## Mg$_{4}$Zr$_{4}$Pd$_{3}$AuIn$_{4}$ in P$\bar{4}$3m
GGA-PBEsol results
energy of mixing from MgZrPdIn and MgZrAuIn in the F-43m structure: -2.859 meV/atom